First-principles data

Calculations on the cesium gallium selenide CsGaSe₂ [C2/c, No. 15] (at p = 0.5 GPa) with r²SCAN yield a calculated band gap Eg of 2.95 eV. With PET-OMat-S (machine-learned potential), we obtain for NbP2 [C2/m] (+1.2% uniaxial strain along [010]) a frequency of the lowest Γ-point optical mode (negative values denote imaginary frequencies) of 154.6 cm⁻¹.